Calculated properties

Formula & Theory & Remark & Result \\
\hline
amorphous (HfO$_{2}$)$_{0.78}$(ZrO$_{2}$)$_{0.12}$(TiO$_{2}$)$_{0.1}$ & r2SCAN+rVV10 & a learned potential made the glass & ρ 8.516 g/cc; E-modulus 145 GPa; average cation CN 6.38; avg. bond length 2.094 Å; ΔE$_{form}$ -3.68 eV per atom \\
amorphous (HfO$_{2}$)$_{0.526}$(La$_{2}$O$_{3}$)$_{0.164}$(Ta$_{2}$O$_{5}$)$_{0.151}$(SrO)$_{0.158}$ & r2SCAN with HSE06's shift & a learned potential made the glass & calculated optical band gap E$_{g}$ from the Tauc plot 5.21 eV; refractive index at 633 nm 2.034 \\
amorphous Ge$_{27}$Te$_{37}$Se$_{26}$S$_{10}$ & r2SCAN with HSE06's shift & a learned potential made the glass & refractive index at 1550 nm 3.298 \\
amorphous C90H10 at 2.326 g/cm³ & r2SCAN+rVV10 & a learned potential made the glass & E-modulus 296 GPa; mean number of nearest neighbours 3.19; avg. bond length 1.448 Å; ΔE$_{form}$ 0.529 eV per atom; hydrostatic stress (compression positive) 2.3 GPa \\
amorphous (SiO$_{2}$)$_{0.564}$(BaO)$_{0.372}$(Al$_{2}$O$_{3}$)$_{0.064}$ & r2SCAN+rVV10 & a learned potential made the glass & ρ 3.756 g/cc; E-modulus 58.1 GPa; average cation CN 5.26; avg. bond length 2.242 Å; ΔE$_{form}$ -3.18 eV per atom \\
amorphous (Al$_{2}$O$_{3}$)$_{0.527}$(SiO$_{2}$)$_{0.351}$(CaO)$_{0.122}$ & r²SCAN & a learned potential made the glass & zero-frequency dielectric constant 7.30 \\
amorphous (SiO$_{2}$)$_{0.691}$(La$_{2}$O$_{3}$)$_{0.235}$(MgO)$_{0.074}$ & r²SCAN & a learned potential made the glass & energy of formation per atom -3.246 eV per atom \\
amorphous Si63Y25Ta12 oxynitride with 29% N & r²SCAN & a learned potential made the glass & energy of formation per atom -2.522 eV per atom \\
amorphous Si26Se62Te12 & r²SCAN & a learned potential made the glass & zero-frequency dielectric constant 7.13 \\
amorphous (In$_{2}$O$_{3}$)$_{0.389}$(SnO$_{2}$)$_{0.417}$(WO$_{3}$)$_{0.194}$ & r2SCAN+rVV10 & a learned potential made the glass & ρ 6.696 g/cc; E-modulus 97.7 GPa; average cation CN 5.58; avg. bond length 2.084 Å; ΔE$_{form}$ -1.86 eV per atom \\
amorphous (In$_{2}$O$_{3}$)$_{0.471}$(Al$_{2}$O$_{3}$)$_{0.16}$(ZnO)$_{0.319}$(Ga$_{2}$O$_{3}$)$_{0.05}$ & r2SCAN+rVV10 & a learned potential made the glass & ρ 5.946 g/cc; E-modulus 111 GPa; average cation CN 5.05; avg. bond length 2.053 Å; ΔE$_{form}$ -2.03 eV per atom \\
amorphous Ge$_{22}$Te$_{44}$Se$_{28}$S$_{6}$ & r2SCAN+rVV10 & a learned potential made the glass & ρ 4.845 g/cc; E-modulus 18.0 GPa; mean number of nearest neighbours 2.49; avg. bond length 2.532 Å; ΔE$_{form}$ -0.0568 eV per atom \\
amorphous Ge$_{29}$Sb$_{18}$Se$_{53}$ & r²SCAN & a learned potential made the glass & zero-frequency dielectric constant 19.2 \\
amorphous Si$_{42}$C$_{58}$ (at.%, 2.236 g/cc) & r2SCAN+rVV10 & a learned potential made the glass & E-modulus 182 GPa; avg. bond length 1.858 Å; ΔE$_{form}$ 0.431 eV per atom; hydrostatic stress (compression positive) -7.4 GPa \\
amorphous Ge14Si12Ga10Se64 & r2SCAN with HSE06's shift & a learned potential made the glass & refractive index at 1550 nm 2.336 \\
amorphous Ge11Te64S25 & r2SCAN with HSE06's shift & a learned potential made the glass & refractive index at 1550 nm 3.908 \\
amorphous (In$_{2}$O$_{3}$)$_{0.458}$(Ga$_{2}$O$_{3}$)$_{0.208}$(SiO$_{2}$)$_{0.333}$ & r2SCAN with HSE06's shift & a learned potential made the glass & refractive index at 633 nm 1.912 \\
amorphous (SnO$_{2}$)$_{0.528}$(Ga$_{2}$O$_{3}$)$_{0.227}$(ZnO)$_{0.245}$ & r²SCAN & a learned potential made the glass & zero-frequency dielectric constant 13.7 \\
amorphous (Y$_{2}$O$_{3}$)$_{0.524}$(ZrO$_{2}$)$_{0.413}$(Nb$_{2}$O$_{5}$)$_{0.063}$ & r²SCAN & a learned potential made the glass & zero-frequency dielectric constant 21.7 \\
amorphous (SiO$_{2}$)$_{0.417}$(GeO$_{2}$)$_{0.356}$(Al$_{2}$O$_{3}$)$_{0.172}$(P$_{2}$O$_{5}$)$_{0.055}$ & r2SCAN with HSE06's shift & a learned potential made the glass & calculated optical band gap E$_{g}$ from the Tauc plot 5.51 eV; refractive index at 633 nm 1.542 \\
amorphous (SrO)$_{0.47}$(ZrO$_{2}$)$_{0.38}$(HfO$_{2}$)$_{0.15}$ & r2SCAN with HSE06's shift & a learned potential made the glass & calculated optical band gap E$_{g}$ from the Tauc plot 5.24 eV; refractive index at 633 nm 1.945 \\
amorphous (SnO$_{2}$)$_{0.538}$(Ga$_{2}$O$_{3}$)$_{0.186}$(In$_{2}$O$_{3}$)$_{0.096}$(ZnO)$_{0.179}$ & r2SCAN+rVV10 & a learned potential made the glass & ρ 6.276 g/cc; E-modulus 128 GPa; average cation CN 5.37; avg. bond length 2.033 Å; ΔE$_{form}$ -1.82 eV per atom \\
amorphous (Al$_{2}$O$_{3}$)$_{0.5}$(La$_{2}$O$_{3}$)$_{0.36}$(Ta$_{2}$O$_{5}$)$_{0.14}$ & r²SCAN & a learned potential made the glass & energy of formation per atom -3.349 eV per atom \\
amorphous (SnO$_{2}$)$_{0.72}$(ZrO$_{2}$)$_{0.28}$ & r²SCAN & a learned potential made the glass & zero-frequency dielectric constant 16.2 \\
amorphous As46Ge20Se34 & r²SCAN & a learned potential made the glass & zero-frequency dielectric constant 13.0 \\
amorphous (TiO$_{2}$)$_{0.88}$(ZrO$_{2}$)$_{0.12}$ & r²SCAN & a learned potential made the glass & zero-frequency dielectric constant 29.1 \\
amorphous Si$_{31}$N$_{43}$H$_{26}$ (at.%, 2.112 g/cc) & r2SCAN with HSE06's shift & a learned potential made the glass; this method failed a lab check: refractive index & refractive index at 633 nm 1.897 \\
amorphous (Al$_{2}$O$_{3}$)$_{0.695}$(TiO$_{2}$)$_{0.305}$ & r2SCAN+rVV10 & a learned potential made the glass & ρ 3.379 g/cc; E-modulus 155 GPa; average cation CN 4.79; avg. bond length 1.837 Å; ΔE$_{form}$ -3.24 eV per atom \\
amorphous Al42La37Si21 oxide & a learned potential & - & ρ 4.241 g/cc; total atom concentration 70.56 atoms/nm³; average cation coordination 5.249 \\
amorphous Ge$_{27}$Si$_{5}$Te$_{21}$Se$_{47}$ & r2SCAN with HSE06's shift & a learned potential made the glass; this method failed a lab check: Tauc gap, between like materials & calculated optical band gap E$_{g}$ from the Tauc plot 1.17 eV \\
amorphous Ge$_{27}$Se$_{73}$ & r²SCAN & a learned potential made the glass & zero-frequency dielectric constant 7.71 \\
amorphous Sn$_{13}$Ge$_{20}$Si$_{25}$Te$_{42}$ & r2SCAN with HSE06's shift & a learned potential made the glass; this method failed a lab check: Tauc gap, between like materials & calculated optical band gap E$_{g}$ from the Tauc plot 0.716 eV \\